Calculated properties

ZrSnTe4 in Cmc21; r²SCAN+rVV10; total (electronic + ionic) dielectric constant 16.3
KScSe2 in R-3m; r²SCAN; formation enthalpy -1.88 eV per atom